DFT results

- Sr2GaSi (Amm2): r2SCAN meta-GGA wavelength of the dip in reflectivity 520 nm, reflectance R(λ_dip) 38 %
- UOBr (R-3m): r2SCAN+rVV10 wavelength of the dip in reflectivity 500 nm, reflectance R(λ_dip) 9 %
- CuAu2Zn (I4/mmm): r2SCAN meta-GGA wavelength of the dip in reflectivity 420 nm, reflectance R(λ_dip) 42 %
- CaRhZnSi2 (I-4m2): r2SCAN meta-GGA wavelength of the dip in reflectivity 530 nm, reflectance R(λ_dip) 37 %
- SrLaSe2 (R-3m): r2SCAN+rVV10 wavelength of the dip in reflectivity 490 nm, reflectance R(λ_dip) 9 %
- Cs2Sn2Sb2Te (C2/m): r2SCAN+rVV10 wavelength of the dip in reflectivity 590 nm, reflectance R(λ_dip) 27 %
- ZrPt9Sn2 (P4/mmm): r2SCAN meta-GGA wavelength of the dip in reflectivity 720 nm, reflectance R(λ_dip) 55 %
- BaAuSb (P63/mmc): r2SCAN+rVV10 wavelength of the dip in reflectivity 400 nm, reflectance R(λ_dip) 33 %
- IrZn (P-6m2): r2SCAN meta-GGA wavelength of the dip in reflectivity 670 nm, reflectance R(λ_dip) 49 %
- EuPd3 (Pm-3m): r2SCAN meta-GGA wavelength of the dip in reflectivity 460 nm, reflectance R(λ_dip) 38 %
- TiCrRuGa (F-43m): r2SCAN meta-GGA wavelength of the dip in reflectivity 530 nm, reflectance R(λ_dip) 48 %
- Y3RhIrPtZn3 (P-6): r2SCAN meta-GGA wavelength of the dip in reflectivity 420 nm, reflectance R(λ_dip) 50 %